crystal & space group & theory & remark & result \\
\hline
tetragonal copper(I) tetrabromoaluminate & I$\bar{4}$, No. 82 & PBEsol & doubtful & directionally averaged hole effective mass (harmonic mean) 3.232 m_e \\
orthorhombic Zn$_{4}$AlGa$_{3}$O$_{10}$ & Fmm2, No. 42 & r2SCAN & - & directionally averaged hole effective mass (harmonic mean) 2.758 m_e \\
NaGaSnS4 & I-4 & mBEEF & - & directionally averaged hole effective mass (harmonic mean) 0.996 m_e \\
Sc2GaAl3N6 & P3m1 & r2SCAN+rVV10 & - & directionally averaged hole effective mass (harmonic mean) 0.693 m_e \\
orthorhombic Ba$_{2}$MgP$_{2}$ & Cmc2$_{1}$, No. 36 & PBEsol & - & directionally averaged hole effective mass (harmonic mean) 0.488 m_e; polycrystalline shear modulus in the Voigt-Reuss-Hill approximation 24.68 GPa; Young's modulus E in the Hill approximation 61.71 GPa; ν$_{VRH}$ 0.250; longitudinal wave speed c$_{L}$ in a polycrystal 4.266 km s⁻¹; isotropic aggregate V$_{S}$ 2.462 km s⁻¹ \\
triclinic Li$_{2}$InAlSe$_{3}$S & P1, No. 1 & r2SCAN & - & directionally averaged hole effective mass (harmonic mean) 0.687 m_e; maximum zone-centre vibrational frequency of the computational cell 413.5 1/cm; ΔH$_{mix}$ relative to Li$_{2}$InAlSe$_{4}$ (I$\bar{4}$) and Li$_{2}$InAlS$_{4}$ (I$\bar{4}$) 2.621 meV/atom \\
rhombohedral Zn$_{3}$InAlS$_{6}$ & R3, No. 146 & optB88-vdW & - & directionally averaged hole effective mass (harmonic mean) 0.657 m_e \\
Mg2Bi2O7 & C2/m & optB86b-vdW+U & - & directionally averaged hole effective mass (harmonic mean) 1.415 m_e \\
monoclinic Sc$_{2}$AlGaN$_{4}$ & C2/m, No. 12 & PBEsol & - & directionally averaged hole effective mass (harmonic mean) 0.597 m_e; polycrystalline shear modulus in the Voigt-Reuss-Hill approximation 133.5 GPa; Young's modulus E in the Hill approximation 334.7 GPa; ν$_{VRH}$ 0.253; longitudinal wave speed c$_{L}$ in a polycrystal 8.958 km s⁻¹ \\
monoclinic Mg$_{2}$ScAl$_{3}$O$_{8}$ & Cm, No. 8 & r2SCAN & doubtful & directionally averaged hole effective mass (harmonic mean) 1.654 m_e \\
Ba6S5Te & C2/m & r2SCAN & - & directionally averaged hole effective mass (harmonic mean) 0.739 m_e \\
orthorhombic PInO$_{3}$ & Cmc2$_{1}$, No. 36 & r2SCAN & doubtful & directionally averaged hole effective mass (harmonic mean) 2.227 m_e \\